HSE06 gives Mg on Hf's site in HfZrO4 (Pc) (an ordered alloy) (remark: the host may rearrange around Mg_Hf(0)) a (0/-) CTL above the VBM of 1.01 eV and a (0/-) CTL below the CBM of 4.57 eV.